{"formula": "Si2Cl6* → 2 SiCl3* on Si-terminated CoSi2(111) with 16.1 nm⁻² of preadsorbed Si", "case": "periodic surface cell of 1.12 square nanometres", "xc": "harmonic transition-state theory on rev-vdW-DF2", "remark": "this method missed its lab check on clean surfaces' barriers; a lower path, on which other bonds change too, may exist; only an estimate, as no saddle converged; may be too fast, as any rise to the separated fragments isn't counted", "log10 k_fwd (s⁻¹) at 200 °C": -1.4, "log10 k_fwd (s⁻¹) at 300 °C": 1.1, "log10 k_fwd (s⁻¹) at 400 °C": 2.9, "log10 of the probability of reaction per surface impingement from the gas at 300 °C": -12.2}
{"formula": "reaction HfH(cyclo[CCHCHCHCH])* → Hf(cyclo[CCHCHCHCH])* + H* on Hf/N-terminated HfN(100)", "xc": "harmonic transition-state theory on r2SCAN+rVV10//rev-vdW-DF2", "remark": "the same calculation in rev-vdW-DF2 missed its lab check on barriers", "log10 k_fwd (s⁻¹) at 200 °C": -1.1, "log10 k_fwd (s⁻¹) at 300 °C": 1.4, "log10 k_fwd (s⁻¹) at 400 °C": 3.2, "log10(k_rev/s⁻¹) at 300 °C, per site at unit coverages": 8.3}